CrCaF$_7$ (Imma)
functional: r2SCAN+U
formation enthalpy: -2.9 eV per atom

ScHf2B2O (Cmmm)
functional: DFT (PBE)
formation enthalpy: -1.4 eV per atom

MnSb (F-43m)
functional: DFT (r2SCAN)
formation enthalpy: 0.1 eV per atom
observed: MnSb (hexagonal, P63/mmc): formation enthalpy = -27.2 kJ/mol (298 K)

YAsOSe$_2$ (P2$_1$/m)
functional: DFT (r2SCAN)
formation enthalpy: -1.8 eV per atom

OsKO$_2$F$_2$ (I4/mcm)
functional: r2SCAN+rVV10
formation enthalpy: -2.0 eV per atom

V5Te4 (C2/m)
functional: DFT (r2SCAN)
formation enthalpy: -0.5 eV per atom

As$_3$POS$_5$ (Cm)
functional: DFT (r2SCAN)
formation enthalpy: -0.4 eV per atom

GaTcTi$_2$ (P4/mmm)
functional: DFT (r2SCAN)
formation enthalpy: -0.6 eV per atom